Calculated properties

At the PET-OMAD-S+D3(BJ) (machine-learned potential) level, rhombohedral InAlO3 (R3m) (-1.5% (0001) biaxial strain) shows an orientation-averaged phonon thermal conductivity at room temperature of 34.63 W/(m K), a κL (⊥ c, 300 K) of 37.69 W/(m K), a κL along the c axis at room temperature of 28.50 W/(m K) and an average lattice thermal conductivity of the isotopically pure crystal at room temperature of 34.70 W/(m K).